Calculated properties

## SrAl2ZrO6 (Imm2), at 1.5 GPa
DFT (PBE) results
electron band mass: 1.23 m₀

## Hf3SnO8 (Pm-3m)
r2SCAN meta-GGA results
electron band mass: 0.32 m₀